C54 titanium digermanide(010) slab (Fddd), 6.4 Å thick film by DFT (r2SCAN) => surface energy 1.26 J/m2
ordered W0.4Mo0.6(010) slab (Fmmm), 8.9 Å thick film by DFT (LDA) => calculated band gap 0.00 eV